hybrid DFT (HSE06) run on GaN, tungsten-for-gallium substitution, charge +2, spin 1/2, about Cs symmetry, nucleus: Ga with 4 N at 1.93 to 2.03 Å, 3.28 Å from the atom with the most spin (remark: the isotropic part lacks core polarization) finished: gallium-69 contact hyperfine constant = 101 MHz, b(⁶⁹Ga) (axial hf term, A∥ = a + 2b) = 6.99 MHz
hybrid DFT (HSE06) run on β-Ga2O3 in C2/m, tungsten-for-gallium substitution, charge +1, spin 1, on the Ga site with 6 O at a mean 2.00 Å, about C1 symmetry, nucleus: Ga with 4 O at 1.82 to 1.87 Å, 3.36 Å from the atom with the most spin (remark: the isotropic part lacks core polarization) finished: gallium-69 contact hyperfine constant = 39.5 MHz, b(⁶⁹Ga) (axial hf term, A∥ = a + 2b) = 1.63 MHz